Simulation summary

We ran r²SCAN+rVV10 on V_O defect in the interface region of a-HfO2 on a-InGaZn4O7 (0.6 Å into the amorphous InGaZn4O7 from interface 1, total charge 0, reaction: the O vacancy + H2 → 2 H on its cations) (remark: one path at one site in one model; the H2 is bound to the site; the reactants have a lower arrangement; not checked against measurements) and found that its forward barrier is 0.04 eV.

When a Si dangling bond (backed by two Ge and one Si) near the interface of HfO2/SiO2 on Si0.75Ge0.25(001) strained to Si (0.6 Å into the Si0.75Ge0.25 from interface 4, the lower (001) face of Si0.75Ge0.25 against SiO2, total charge 0, reaction: Si• + HF → Si-F + H) is calculated with RPBE (remark: one path at one site in one model; a route with other bond changes is lower; the released atom ends up bonded, not free; not checked against measurements), the forward barrier is 1.49 eV and the reverse barrier is 1.54 eV.

When a Si dangling bond (backed by two N and one O) near the interface of Si4O5N2 on Si(001) (1.9 Å into the amorphous Si4O5N2 from interface 1, total charge 0, reaction: Si• + HF → Si-F + H) is calculated with RPBE (remark: one path at one site in one model; the bonds that change differ from those named; the released atom ends up bonded, not free; may include a change elsewhere in the stack; not checked against measurements), the forward barrier is 1.07 eV.

When an N dangling bond (backed by two Ga and one Al) near the interface of Si3N4 on the polar faces of Al0.25Ga0.75N (1.0 Å into the Al0.25Ga0.75N from interface 2, the N face, (000-1), of Al0.25Ga0.75N against Si3N4, total charge +1, reaction: N-H + H on an anion → bare N + H2) is calculated with DFT-HSE06 (remark: one path at one site in one model; the bonds that change differ from those named; the H2 is bound to the site; a doubtful saddle; no saddle lies above both ends; more than one step, with one saddle converged; the path dips below its start; a lower spin state wasn't relaxed; not checked against measurements), the forward barrier is 4.68 eV.

We ran DFT-HSE06 on host-network oxygen near the interface of a-InGaZnO4 covered by a-Al2O3 (6.4 Å into the amorphous InGaZnO4 from interface 1, total charge +1, reaction: among the atoms of O-H, a step that breaks In-O, Zn-O and O-H and forms Zn-O and O-H) (remark: one path at one site in one model; a more direct path may be much lower; not checked against measurements) and found that its forward barrier is 0.69 eV and its reverse barrier is 0.36 eV.

When an N dangling bond (backed by three Ga) near the interface of Al2O3 on GaN(0001) (1.1 Å into the GaN from interface 2, the N face, (000-1), of GaN against Al2O3, total charge +1, reaction: among the atoms of N-H + H on an anion, a step that breaks N-H, Al-O, Al-O, Al-O and O-H and forms N-H, Al-O, O-Al, Al-O and O-H) is calculated with DFT-HSE06 (remark: one path at one site in one model; a more direct path may be much lower; not checked against measurements), the forward barrier is 0.99 eV and the reverse barrier is 1.24 eV.

When ordinary Al–O bond in the vicinity of the interface of amorphous Al2O3 on amorphous InGaZn4O7 (2.9 Å into the amorphous Al2O3 from interface 1, total charge 0, reaction: Al-O + H2 → Al-H + H-O) is calculated with r²SCAN+rVV10 (remark: one path at one site in one model; the reactants have a lower arrangement; not checked against measurements), the forward barrier is 0.14 eV and the reaction energy (final less initial state) is 0.00 eV.

When a vacant O site near the amorphous Al2O3/monolayer WSe2 interface (1.7 Å into the amorphous Al2O3 from interface 1, total charge +1, reaction: H in the O vacancy → the vacancy + H on a nearby anion) is calculated with r²SCAN+rVV10 (remark: one path at one site in one model; may include a change elsewhere in the stack; not checked against measurements), the forward barrier is 1.53 eV, the reverse barrier is 1.04 eV and the reaction energy (final less initial state) is 0.49 eV.

We ran DFT-r2SCAN on an O vacancy near the interface of HfO2/SiO2 on the (001) surface of Si (0.3 Å into the Si from interface 1, the upper (001) face of Si against SiO2, total charge +1, reaction: Si-H-Si → Si-Si + H on a nearby anion) (remark: one path at one site in one model; not checked against measurements) and found that its forward barrier is 2.21 eV.

We ran DFT-r2SCAN on an N vacancy near the interface of a Si3N4 layer on the polar faces of GaN (5.1 Å into the amorphous Si3N4 from interface 1, the Ga face, (0001), of GaN against Si3N4, total charge +1, reaction: among the atoms of the N vacancy + H2, a step that breaks Si-N, Si-N and H-H and forms H-Si, N-Si, Si-H, Si-H and Si-N) (remark: one path at one site in one model; a more direct path may be much lower; not checked against measurements) and found that its forward barrier is 0.52 eV.

When a near-interface As dangling bond back-bonded to one Al, one Ga and one In in Al2O3/As-terminated In0.5Ga0.5As(001) (1.1 Å into the In0.5Ga0.5As from interface 1, the upper As-terminated (001) face of In0.5Ga0.5As against Al2O3, total charge 0, reaction: As-H → bare As + H on a nearby anion) is calculated with DFT-HSE06 (remark: one path at one site in one model; not checked against measurements), the forward barrier is 0.84 eV, the reverse barrier is 0.06 eV and the reaction energy (final less initial state) is 0.78 eV.

When V_O defect in the interface region of a-Al2O3 on a-In3GaZn2O8 (1.7 Å into the amorphous In3GaZn2O8 from interface 2, total charge +2, reaction: H in the O vacancy + H on a nearby anion → the vacancy + H2) is calculated with DFT-r2SCAN (remark: one path at one site in one model; may include a change elsewhere in the stack; not checked against measurements), the forward barrier is 1.33 eV.